DFT results

[r²SCAN] Ag2Cu (space group C2/m): cell length a = 4.118 Å, b-axis length = 4.116 Å, lattice parameter c = 16.44 Å
[GGA-PBEsol] Sn4ZnRh2 (space group R-3m, #166), substitutional Ga impurity at the Zn site (Ga_{Zn}), sublattice concentration 1/4: substitution energy = -0.3 eV
[TM] Sn2GeSi3N8 (space group Cm, #8), substitutional S impurity at the N site (S_{N}) (site 1 of 6), sublattice concentration 1/16 (remark: doubtful: it includes the strain energy of another functional's geometry): substitution energy = 2.1 eV
[GFN1-xTB (tight binding)] WNb2TaS8 (space group P-6m2, #187), neutral S vacancy (V_{S}) (site 3 of 4), 48-atom simulation cell: average DOS within approximately ±0.4 eV of the Fermi level = 0.662 states/eV per atom
[HSE06] Zn3HgTe4 (space group Pmm2, #25), neutral Te self-interstitial (Te_{i}), 32-atom simulation cell: calculated maximum gap around the Fermi energy = 1.296 eV, calculated energy separation between the highest filled and lowest empty states = 1.296 eV
[HSE06] La4CaN4(001) surface (space group I4/m, #87), 7.9 Å thick film: E_vac − EF = 2.1 eV
[AM05] CrNaK2H6 (space group Fm-3m, #225): maximum spin magnetic moment on a single atom = 2.699 μB
[vdW-DF2] K3N (potassium nitride) (space group P63/mcm, #193), substitutional O impurity at the N site (O_{N}), sublattice concentration 1/6: average DOS within approximately ±0.4 eV of the Fermi level = 0.813 states/eV per atom
[N12] Zn2NiSc3(100) surface (space group Cmmm, #65), 11.6 Å thick film: average DOS within approximately ±0.2 eV of the Fermi level = 0.861 states/eV per atom
[r²SCAN] Ga3InP3As (space group Cm, #8): cell length a = 7.940 Å, b-axis length = 15.87 Å, lattice parameter c = 5.623 Å
[PET-OMat-S (machine-learned potential)] Zr3HfN2 (space group P-3m1, #164), neutral Zr self-interstitial (Zr_{i}), 36-atom simulation cell, with respect to the elemental phases: formation enthalpy = 5.6 eV
[HSE06] Sn2Cu3Pd4(001) surface (space group C2/m, #12), 15.9 Å thick film: average DOS within approximately ±0.2 eV of the Fermi level = 0.317 states/eV per atom
[r²SCAN] Ni3Pd5 (space group P4/mmm, #123), substitutional Co impurity at the Ni site (Co_{Ni}) (site 2 of 2), with 16.7% cobalt (remark: doubtful): lattice parameter c = 14.44 Å
[rMS-RPBEl] Ag3Au(001) surface (space group Cmcm, #63), 9.4 Å thick film: E_vac − EF = 4.3 eV
[PBEsol+DMFT] Co2Fe (space group C2/m, #12): largest persistent d-electron local moment in the paramagnet = 2.162 μB, max. d-shell μ_inst = 2.535 μB
[HSE06] HgZn2Se3 (space group Cc), (010) surface, 12.3 Å film: EA = 4.2 eV